Compound & System & Method & Remark & ΔE_seg for the most stable segregation site, bulk Mo substitutional reference (negative = attractive) [eV] \\
\hline
Sc impurity at the bcc-Mo Σ13(431)[-111] STGB & A = 1.01 nm² per solute & PBEsol & the same calculation in r2SCAN missed its lab check & -0.66 \\
antimony segregated at the Mo(110)∥Ru(0001) coincidence interface & area per solute 1.05 nm², surface cell ratio 15:16, relative rotation 24.7°, residual Ru strain 3% / 0.9% & PBEsol & not checked against measurements; an idealized interface, with no sites tried inside the Ru & -0.56 \\